First-principles data

| compound | symmetry | functional | result |
|---|---|---|---|
| BiGaTe2 | R-3m, no. 166 | r2SCAN+rVV10 | ratio of bulk modulus to shear modulus 1.23; longitudinal speed of sound 3.33 km/s; transverse elastic wave velocity vt 2.08 km/s; average acoustic velocity 2.29 km/s; ΘD 219 K; theoretical minimum κL 0.43 W m⁻¹ K⁻¹ |
| Pd2PuSi2 | I4/mmm, no. 139 | r2SCAN | unscreened intraband plasma energy 3.22 eV; lowest plasmon excitation energy 15.61 eV; −ε′/ε″ (633 nm) 0.26; solar energy absorption of an opaque layer 42 %; T_vis of a 10 nm film 36 %; avg. Im ε_inter for λ from 800 to 2500 nm 42 |
| SrPtBi | I41md | r2SCAN+rVV10 | calculated band gap with SOC 0.00 eV |
| CaHfS6Sc2 | R3, no. 146 | r2SCAN shifted to the HSE06 gap | threshold energy for direct absorption of 1 per micrometer 2.91 eV; calculated onset–gap separation (E_onset − E_gap) 0.04 eV; threshold energy for direct absorption of 10 per micrometer 3.14 eV; absorption coefficient at 589 nm from direct transitions 0.00 per μm; ideal solar cell efficiency for a 0.5 μm thick absorber with direct absorption only 5.6 % |